SrHf0.5Ti0.5O3/LaScO3 heterojunction, strained to SrHf0.5Ti0.5O3 (001)
functional: a dielectric-dependent hybrid + SOC
valence band offset Ev(first layer) − Ev(second layer): -0.192 eV
calculated bandgap of the first layer: 4.73 eV
calculated bandgap of the second layer: 6.20 eV

β-In0.25Ga1.75O3/β-Al0.25Ga1.75O3 on β-Al0.75In0.25GaO3(−201)
functional: a dielectric-dependent hybrid + SOC
remark: this method failed a lab check: barrier for holes
valence band offset Ev(first layer) − Ev(second layer): 0.159 eV

AlN/Al0.8125Ga0.1875N on AlN(0001)
functional: HSE06 + SOC
remark: this method failed a lab check: barrier for holes
valence band offset Ev(first layer) − Ev(second layer): -0.0879 eV

β-In0.25Ga1.75O3/β-Ga2O3 on β-Al0.75In0.5Ga0.75O3(010)
functional: a dielectric-dependent hybrid + SOC
remark: this method failed a lab check: barrier for holes
valence band offset Ev(first layer) − Ev(second layer): -0.0605 eV

β-Al0.25In0.25Ga1.5O3/β-(Al0.125Ga0.875)2O3 heterojunction, strained to β-(Al0.125Ga0.875)2O3 (−201)
functional: a dielectric-dependent hybrid + SOC
remark: this method failed a lab check: barrier for holes
valence band offset Ev(first layer) − Ev(second layer): 0.117 eV

SrZrO3/KTaO3 heterojunction, strained to LaScO3 (001)
functional: a dielectric-dependent hybrid + SOC
valence band offset Ev(first layer) − Ev(second layer): -0.433 eV
calculated bandgap of the first layer: 5.90 eV
calculated bandgap of the second layer: 3.65 eV

KTaO3/PbHf0.5Ge0.5O3 heterojunction, strained to PrScO3 (001)
functional: a dielectric-dependent hybrid + SOC
valence band offset Ev(first layer) − Ev(second layer): -0.810 eV
calculated bandgap of the first layer: 3.68 eV
calculated bandgap of the second layer: 3.20 eV

Si/Si0.6875Ge0.1875Sn0.125 heterojunction, strained to Si0.6875Ge0.1875Sn0.125 (001)
functional: HSE06 + SOC
valence band offset Ev(first layer) − Ev(second layer): -0.214 eV
calculated bandgap of the first layer: 0.586 eV
calculated bandgap of the second layer: 0.807 eV

Mg0.125Zn0.875O/Cd0.1875Zn0.8125O on ZnO(0001)
functional: HSE06 + SOC
remark: this method failed a lab check: barrier for holes
valence band offset Ev(first layer) − Ev(second layer): -0.201 eV

AlGaN (93.75% Al)/AlGaN (18.75% Al) heterojunction, strained to GaN (0001)
functional: HSE06 + SOC
remark: this method failed a lab check: barrier for holes
valence band offset Ev(first layer) − Ev(second layer): -0.344 eV

Zn0.75Mg0.25Se/Ge0.875Sn0.125 on GaAs(110)
functional: HSE06 + SOC
valence band offset Ev(first layer) − Ev(second layer): -1.99 eV
calculated bandgap of the first layer: 2.55 eV
calculated bandgap of the second layer: 0.254 eV

β-(Al0.125Ga0.875)2O3/β-AlGaO3 heterojunction, strained to β-Ga2O3 (010)
functional: a dielectric-dependent hybrid + SOC
remark: this method failed a lab check: barrier for holes
valence band offset Ev(first layer) − Ev(second layer): 0.0517 eV

GaPSb (50% Sb)/ZnMgS (12.5% Zn) heterojunction, strained to GaAs (110)
functional: HSE06 + SOC
valence band offset Ev(first layer) − Ev(second layer): 2.84 eV
calculated bandgap of the first layer: 1.06 eV
calculated bandgap of the second layer: 4.22 eV

Al0.8125Ga0.1875N/In0.25Al0.1875Ga0.5625N on GaN(0001)
functional: HSE06 + SOC
remark: this method failed a lab check: barrier for holes
valence band offset Ev(first layer) − Ev(second layer): -0.507 eV

AlGaN (6.25% Al)/In0.1875Al0.5Ga0.3125N heterojunction, strained to GaN (10−10)
functional: HSE06 + SOC
remark: this method failed a lab check: barrier for holes
valence band offset Ev(first layer) − Ev(second layer): 0.135 eV

PbZr0.5Ti0.5O3/LaScO3 on KNbO3(001)
functional: a dielectric-dependent hybrid + SOC
valence band offset Ev(first layer) − Ev(second layer): 0.960 eV
calculated bandgap of the first layer: 3.14 eV
calculated bandgap of the second layer: 6.20 eV